First-principles data

When hexagonal ScNiAl [P6₃/mmc] is calculated with PBEsol+DMFT, the maximum PM-phase persistent d-shell moment is 0.037 Bohr magnetons, the largest instantaneous d-shell moment m_inst is 1.018 Bohr magnetons and the mass enhancement m*/m is 1.118.

When antiperovskite Co₃PdN is calculated with PBEsol+DMFT, the maximum PM-phase persistent d-shell moment is 1.092 Bohr magnetons, the largest instantaneous d-shell moment m_inst is 1.703 Bohr magnetons and the mass enhancement m*/m is 3.244.

When tetragonal TiFe₄S₄ [I4/m] is calculated with PBEsol+DMFT, the maximum PM-phase persistent d-shell moment is 2.456 Bohr magnetons and the largest instantaneous d-shell moment m_inst is 2.723 Bohr magnetons.

We ran PBEsol+DMFT on orthorhombic TaNb₂C₂ [Immm] and found that its maximum PM-phase persistent d-shell moment is 0.050 Bohr magnetons, its largest instantaneous d-shell moment m_inst is 1.677 Bohr magnetons and its mass enhancement m*/m is 1.048.

We ran PBEsol+DMFT on tetragonal Mn₄Al₃Si [P4/mmm] and found that its maximum PM-phase persistent d-shell moment is 2.039 Bohr magnetons and its largest instantaneous d-shell moment m_inst is 2.613 Bohr magnetons.

We ran PBEsol+DMFT on tetragonal WRu₂Si [P4/mmm] and found that its maximum PM-phase persistent d-shell moment is 0.055 Bohr magnetons, its largest instantaneous d-shell moment m_inst is 1.452 Bohr magnetons and its mass enhancement m*/m is 1.074.

When orthorhombic Hf₃VN₄ [Pmm2] is calculated with PBEsol+DMFT, the maximum PM-phase persistent d-shell moment is 0.490 Bohr magnetons, the largest instantaneous d-shell moment m_inst is 1.778 Bohr magnetons and the mass enhancement m*/m is 1.344.

When hexagonal Zr₃PtNi₂Zn₃ [P6̄2m] is calculated with PBEsol+DMFT, the maximum PM-phase persistent d-shell moment is 0.039 Bohr magnetons, the largest instantaneous d-shell moment m_inst is 1.025 Bohr magnetons and the mass enhancement m*/m is 1.049.